[LDA + Kubo-Greenwood on PBEsol geometries] W2N [I41/amd], Al randomly substituted for W, c = 6.2/100 per lattice site, or 9% relative to W sites only, static ions, directional average (remark: not checked against measurements): ρ0 = 93.6 μΩ cm, residual resistivity per unit defect concentration = 15 μΩ cm per % of sites
[PBEsol + Kubo-Greenwood] PtSi [Pnma], randomly placed Si vacancies, 3.0 per 100 lattice sites, or 6% of the Si sites, atoms at rest, averaged over directions (remark: not checked against measurements; the perfect host distorts too; part may come from the host's own distortion): ρ0 = 41.5 μΩ cm, residual resistivity per unit defect concentration = 14 μΩ cm per % of sites
[LDA + Kubo-Greenwood on PBEsol geometries] amorphous solid Mo80P20, melt-quenched, static structure (remark: the same calculation in r2SCAN missed its lab check on glasses; a learned potential made the glass): ρ_res = 124 μΩ cm
[LDA + Kubo-Greenwood on PBEsol geometries] IrAl [Pm-3m], N atoms randomly occupying interstitial sites, 2.8 per 100 host sites, initial site from a DFT search, static lattice, directionally averaged (remark: not checked against measurements; over 15% unsure, as the sampled cells differ; the extrapolation to zero broadening is over 20% unsure; spin-orbit coupling, which is left out, would probably raise it; the interstitials may not be on their most stable site; another site could change it twofold or more; many interstitials left their starting site): ρ0 = 59.7 μΩ cm, residual resistivity per unit defect concentration = 21 μΩ cm per % of sites
[PBEsol + Kubo-Greenwood] Ir [Fm-3m], Si randomly substituted for Ir, N_defects/N_sites = 2.9/100, static ions, directional average (remark: not checked against measurements): ρ0 = 12.4 μΩ cm, residual resistivity per unit defect concentration = 4.3 μΩ cm per % of sites
[r2SCAN + Kubo-Greenwood on PBEsol geometries] ZrN [Fm-3m], H randomly substituted for N, c = 5.8/100 per lattice site, or 12% relative to N sites only, static ions, directional average (remark: not checked against measurements): ρ0 = 66.3 μΩ cm, residual resistivity per unit defect concentration = 11 μΩ cm per % of sites
[r2SCAN + Kubo-Greenwood on PBEsol geometries] amorphous solid Ta36Al24N40, melt-quenched, static structure (remark: this method missed its lab check on glasses; the true value may be far higher, owing to localization; a learned potential made the glass): ρ_res = 378 μΩ cm
[PBEsol + Kubo-Greenwood] VSi2 [P6222], V randomly substituted for Si, c = 12.2/100 per lattice site, or 18% relative to Si sites only, static ions, directional average (remark: not checked against measurements; the host has few or slow carriers, so it may be off severalfold): ρ0 = 201 μΩ cm, residual resistivity per unit defect concentration = 17 μΩ cm per % of sites